At the ωB97X-D3(BJ) level, gaseous Co(CO)2(NO)(NH3) (name: amminedicarbonyl(nitrosyl)cobalt) shows a Hirshfeld charge on the Co atom of 0.02 e, a Hirshfeld charge on each carbonyl ligand of -0.04 e, a Hirshfeld charge on the nitrosyl ligand of -0.21 e and a Hirshfeld charge on the ammine ligand of 0.26 e.
According to ωB97X-D3(BJ), gaseous CoEt(CO)3⁺ (doublet, cation of: tricarbonyl(ethyl)cobalt) has a Hirshfeld charge on the Co atom of 0.15 e, a Hirshfeld charge on the ethyl ligand of 0.28 e, a Hirshfeld charge on each carbonyl ligand of 0.19 e, a Hirshfeld spin population on the Co atom of 1.08, a Hirshfeld spin population on the ethyl ligand of -0.12 and a lowest Hirshfeld spin population on one carbonyl ligand of 0.00.
At the ωB97X-D3(BJ) level, gaseous CoCp(PH3)⁻ (doublet, anion of: (cyclopentadienyl)(phosphine)cobalt) shows a Hirshfeld charge on the Co atom of -0.20 e, a Hirshfeld charge on the cyclopentadienyl ligand of -0.56 e, a Hirshfeld charge on the phosphine ligand of -0.24 e, a Hirshfeld spin population on the Co atom of 1.14, a Hirshfeld spin population on the cyclopentadienyl ligand of 0.01 and a Hirshfeld spin population on the phosphine ligand of -0.15.
According to ωB97X-D3(BJ), gaseous Co(NH2)⁺ (quartet, cation of: amidocobalt) has a Hirshfeld charge on the Co atom of 0.87 e, a Hirshfeld charge on the amido ligand of 0.13 e, a Hirshfeld spin population on the Co atom of 2.47 and a Hirshfeld spin population on the amido ligand of 0.53.
According to ωB97X-D3(BJ), gaseous Co(SiH3)(CO)4 (name: tetracarbonyl(silyl)cobalt) has a Hirshfeld charge on the Co atom of -0.09 e, a Hirshfeld charge on the silyl ligand of -0.02 e, a least positive Hirshfeld charge on one carbonyl ligand of 0.02 e and a most positive Hirshfeld charge on one carbonyl ligand of 0.05 e.
At the ωB97X-D3(BJ) level, gaseous Co(C2Me2)(CO)(NO)⁺ (doublet, cation of: (2-butyne)(carbonyl)(nitrosyl)cobalt) shows a Hirshfeld charge on the Co atom of 0.29 e, a Hirshfeld charge on the 2-butyne ligand of 0.38 e, a Hirshfeld charge on the carbonyl ligand of 0.21 e, a Hirshfeld charge on the nitrosyl ligand of 0.12 e, a Hirshfeld spin population on the Co atom of 1.84 and a Hirshfeld spin population on the 2-butyne ligand of 0.06.
According to ωB97X-D3(BJ), gaseous CoMe(CO) (name: carbonyl(methyl)cobalt) has a Hirshfeld charge on the Co atom of 0.29 e, a Hirshfeld charge on the methyl ligand of -0.28 e, a Hirshfeld charge on the carbonyl ligand of -0.01 e, a Hirshfeld spin population on the Co atom of 2.08, a Hirshfeld spin population on the methyl ligand of 0.01 and a Hirshfeld spin population on the carbonyl ligand of -0.10.
According to ωB97X-D3(BJ), gaseous CoOBr2⁺ (quintet, rearranged, cation of: dibromooxocobalt) has a Hirshfeld charge on the Co atom of 0.67 e, a Hirshfeld charge on the O atom of -0.14 e, a least positive Hirshfeld charge on one Br atom of -0.03 e, a most positive Hirshfeld charge on one Br atom of 0.51 e, a Hirshfeld spin population on the Co atom of 2.77 and a Hirshfeld spin population on the O atom of 0.50.
At the ωB97X-D3(BJ) level, gaseous CoH2 (name: cobalt dihydride) shows a Hirshfeld charge on the Co atom of 0.39 e, a Hirshfeld charge on each H atom of -0.20 e, a Hirshfeld spin population on the Co atom of 2.98 and a Hirshfeld spin population on each H atom of 0.01.
At the ωB97X-D3(BJ) level, gaseous CoCp(NH3)⁻ (quartet, in loosely held pieces, anion of: ammine(cyclopentadienyl)cobalt) (remark: a structure keeps a stray imaginary mode; the ion is at best metastable) shows a Hirshfeld charge on the Co atom of -0.38 e and a Hirshfeld spin population on the Co atom of 2.84.